Simulation summary

MoOCl4* + SiH3* -> MoOCl3* + SiH3Cl* on Si-terminated Mo3Si (110) was studied in r²SCAN+rVV10//rev-vdW-DF2 (remark: the same calculation in rev-vdW-DF2 missed its lab check; further bonds break past the saddle), where its transition-state energy relative to the separately adsorbed reactants equals 0.83 eV.

Mn on Cu's site next to a vacancy of Cu in Cu in Fm-3m (in the lowest form on its migration path) was studied in RPBE (remark: a rival form or path lies close; the same calculation in PBEsol missed its lab check), where its lowest eigenvalue of the elastic dipole tensor (positive for lattice expansion) equals -1.7 eV, its P2, elastic dipole tensor eigenvalue with P1 ≤ P2 ≤ P3 (positive for expansion) equals -0.7 eV and its largest principal value of the elastic dipole tensor (positive for lattice expansion) equals -0.2 eV.

A surface Rh atom (bonded to 9 Rh, and to N of the adsorbate; 0.2 Å above the adsorbate-free surface's top heavy atom) beside intact adsorbed N2 on bare (111)-oriented rhodium surface (coverage 1.01 per nm²) was studied in PBEsol ΔSCF on r²SCAN+rVV10 geometries, where its Rh 3d5/2 BE (vs. EF, one-point calibration to experiment) equals 307.35 eV and its Rh 3d5/2 core-level shift with respect to the substrate line equals 0.13 eV.

Within optB88-vdW//rev-vdW-DF2, atomic H adsorbed on Mo(110) precovered with 2.9 (CH3)3CN per nm² (1.75 nm² cell) (remark: the same calculation in rev-vdW-DF2 missed its lab check on clean surfaces; the clean surface's cell may differ in width) is found to have a ΔΔE_ads vs. clean surface (positive = weaker binding) of -0.06 eV.